First-principles data

Formula	Space group	Method	Result
Ta3Nb3Ir22	R3	r2SCAN meta-GGA	calculated band-gap energy 0.00 eV
GeSb4Se4	R-3m	r2SCAN+rVV10	shear elastic modulus 18 GPa; elastic modulus (E) 45 GPa
Ga2O5Si	No. 62	r2SCAN meta-GGA	calculated direct band gap 4.21 eV
CaFe4Si4Y	No. 123	r2SCAN meta-GGA	formation energy -0.46 eV/atom